Pnma TcP3(100)/6H SiC(10-10) interface
functional: r²SCAN+rVV10 with HSE06 band edges
VBO (TcP3 relative to SiC): 0.956 eV
CBO (TcP3 relative to SiC): -1.01 eV